r²SCAN with HSE06 band edges predicts that Ag on Ge's site in diamond-cubic Ge (Fd-3m) (remark: an unsure finite-size correction; this method missed its lab check on levels) has a zero phonon line (electron capture at charge 0) of 0.41 eV.